compound	space group	method	result
TiCu$_2$Ga$_3$ intermetallic	Cmmm, #65	r2SCAN meta-GGA	elastic constant (C11) 204 GPa; elastic constant (C12) 94.9 GPa; elastic constant (C13) 80.4 GPa; elastic constant (C22) 183 GPa; elastic constant (C23) 89.1 GPa; elastic constant (C33) 212 GPa
Au1 Ba1 Sb1 Se3	P2$_1$/m, #11	r2SCAN+rVV10	elastic constant (C46) -1.2 GPa